| crystal | system | method | remark | maximum vertical offset Δz of the film's O from its outermost cations (positive toward the electrode) [Å] |
|---|---|---|---|---|
| MFM capacitor at V = 0 (film: Pca21 ZrO$_{2}$ (001), both electrodes: W (110)) | 8 cation planes thick, bcc W strained to fit the film, abrupt single-domain model, polarization counted from cubic fluorite, with 1/2 F added for each outermost cation at its top interface, polarized away from the top interface, at the interface that the polarization points away from | r2SCAN+rVV10 | not checked against measurements | 1.81 |